Formula  Case  Method  Remark  Result
NaTaO₃ with the perovskite structure  single-domain (110) film, -2% biaxial epitaxial strain, Pnma, apc ≤ bpc, at 0 K and constant strain  r2SCAN+rVV10 with PBEsol's Born charges and ε∞  this method missed its lab check; its force constants are noisier than usual; the soft mode is very sensitive to the pseudopotentials  smallest principal value of the zero-frequency dielectric tensor 52.9; middle eigenvalue of the static dielectric tensor 92.8; static relative permittivity εr (maximum principal value) 151
perovskite BaTiO₃ with 6 Ba replaced by Nd and 6 Ti by Al in a supercell of 8 formula units  one quasi-random cell, stress-free, space group Ama2, pseudocubic axes a ≤ b ≤ c, single domain at 0 K and fixed strain  DFT-PBEsol  the same calculation in r2SCAN+rVV10 missed its lab check; its symmetry isn't settled; one mode may be slightly unstable  smallest principal value of the zero-frequency dielectric tensor 35.3; middle eigenvalue of the static dielectric tensor 37.4; lower bound on the highest principal static permittivity 31
perovskite KTaO3  (111) film at +2% biaxial strain, space group Cm, pseudocubic axes a ≤ b ≤ c, single domain at 0 K and fixed strain  r2SCAN+rVV10 with PBEsol's Born charges and ε∞  this method missed its lab check; functionals disagree over twofold along one direction; functionals disagree on how polar it is; the cell is polar, so this may be a frozen ferroelectric's response; the soft mode is very sensitive to the pseudopotentials  smallest principal value of the zero-frequency dielectric tensor 103; middle eigenvalue of the static dielectric tensor 158; static relative permittivity εr (maximum principal value) 325
anatase TiO2 with 1 Nd for Ti and 1 F for O in 16 formula units  lowest arrangement found, stress-free, space group P1, the ideal anatase cell's axes a ≤ b, single domain at 0 K and fixed strain  DFT-PBEsol  the same calculation in r2SCAN+rVV10 missed its lab check; the cell is polar, so this may be a frozen ferroelectric's response  smallest principal value of the zero-frequency dielectric tensor 30.0; middle eigenvalue of the static dielectric tensor 52.5; static relative permittivity εr (maximum principal value) 67.8